First-principles data

* CuAl (Pmma), fixed AgAl cell: DFT (LDA) calculated band-gap energy 0.00 eV [observed: unstrained CuAl (C2/m): band gap 0 eV (metallic, no gap)]
* ordered Sc0.5Al0.5N (P3m1), under biaxial strain of +2% in the (11-20) plane: DFT-HSE06 calculated band-gap energy 4.27 eV
* ZnAlAsS (R3m): HSEsol calculated band-gap energy 2.14 eV
* Ti3Mo2Cu (P4/mmm): TPSS calculated band-gap energy 0.00 eV
* Rb2TlSbO4 (Imm2), fixed Rb2TlPO4 cell: DFT-HSE06 calculated band-gap energy 4.04 eV
* In6As5N (P31m): r2SCAN+D4 calculated band-gap energy 0.00 eV
* Ti4GaSi (I422): MS2 calculated band-gap energy 0.00 eV
* KGaGeSeS3 (P1): r2SCAN+D3(BJ)-ATM calculated band-gap energy 2.85 eV
* InGa2Te2Se (Cm), under biaxial strain of +3% in the (001) plane: r2SCAN+D3(BJ) calculated band-gap energy 1.15 eV
* ceria (CeO2) (Fm-3m), -2.4% biaxial strain in the (001) plane, other dimensions held: PBEsol+SOC calculated band-gap energy 2.03 eV [observed: unstrained CeO2 (Fm-3m): band gap 3.2 eV (approximate value)]
* MnSTe (F-43m), fixed ReSTe cell: HISS calculated band-gap energy 0.43 eV
* K3RbGe2As4 (Cm), +2% uniaxial strain along [100]: DD-r2SCANH calculated band-gap energy 1.98 eV
* Sr2BiNbO6 (R-3), on the lattice of Ba2BiNbO6: DFT-HSE06 calculated band-gap energy 3.24 eV
* LaAgMo2O8 (I-4), under biaxial strain of +3% in the (001) plane: DD-RSH-CAM calculated band-gap energy 5.57 eV
* ZnCd4S2Se3 (R3m), +1% biaxial strain in the (0001) plane: DFT-PBEsol calculated band-gap energy 0.53 eV
* ordered AlTe0.25Se0.25S0.5 (R3m), at a pressure of 2 GPa: evGW0@PBEsol calculated band-gap energy 1.11 eV
* SrCa2PbTe2Se2 (P2/m): GW (G0W0 from PBEsol) calculated band-gap energy 2.72 eV
* PbSn2ZnSe4 (Cm): PBEsol0+SOC calculated band-gap energy 1.58 eV
* SbTeCl (P6_3mc): PBEsol+D3 calculated band-gap energy 0.83 eV
* ordered CaS0.5Se0.5 (R-3m), biaxially strained by +1.5% in the (0001) plane, cell otherwise fixed: rSCAN calculated band-gap energy 2.62 eV
* Ag2TlBiCl6 (R3), under biaxial strain of +1% in the (0001) plane: DFT-HSE06 calculated band-gap energy 4.02 eV
* Ir2RhCo2 (Cmcm): DFT-HSE06 (remark: doubtful: the cell isn't fully relaxed) calculated band-gap energy 0.00 eV
* Tl2Ga2AlAs5 (R3m), fixed Tl2Ga2AlSb5 cell: DFT-HSE06 calculated band-gap energy 0.00 eV
* K2NbF4 (I4/mmm): DFT (LDA) calculated band-gap energy 0.00 eV
* LaZnAl (Imm2), -1% biaxial strain in the (001) plane: DFT-HSE06 calculated band-gap energy 0.00 eV
* sphalerite-type CdSe: LDA (VWN) calculated band-gap energy 0.27 eV [observed: band gap 1.7 eV (sphalerite, 300 K, direct)]
* Y3LuZn2In2 (P-4m2): DFT-r2SCAN calculated band-gap energy 0.00 eV
* Ba2SrAs2 (P-3m1), under biaxial strain of +0.75% in the (0001) plane: mBJ calculated band-gap energy 1.03 eV
* CsInS2 (R-3m): WC calculated band-gap energy 1.76 eV
* ordered SrSe0.25Te0.75 (Cmmm): DD-PBE0 calculated band-gap energy 2.84 eV
* VWCN (P3m1), uniaxial strain ε = +1.6% along [11-20]: DFT-PBEsol calculated band-gap energy 0.00 eV
* TaSi4GeC4 (Cm): optB88-vdW calculated band-gap energy 0.00 eV